## BiCoSeO6 (P-31c, No. 163)
r2SCAN+U results
nearest neighbours (Se–O): 1.81 Å
nearest neighbours (Co–O): 1.89 Å
nearest neighbours (Bi–O): 2.36 Å

## BiPdSe (F-43m)
DFT-r2SCAN results
nearest neighbours (Bi–Pd): 2.84 Å
nearest neighbours (Pd–Se): 2.84 Å